Computed values

bare (1̄11) surface of monoclinic HfO₂, surface Hf atom (bonded to 6 O, and to F of the adsorbate; 1.2 Å below the adsorbate-free surface's top heavy atom; one of 3 alike) beside reacted MoF6 (split into F5Mo (on Hf and O) and F (on Hf)), coverage 0.76 × 10¹⁴ cm⁻² / r2SCAN on r2SCAN+rVV10 geometries (remark: other products may be lower) / ground-state Bader charge of Hf 2.66 e / net Bader charge of the core-ionized hafnium atom, core-hole charge included 2.82 e / initial-state Hf 4f7/2 CLS range over like atoms (max − min) 0.22 eV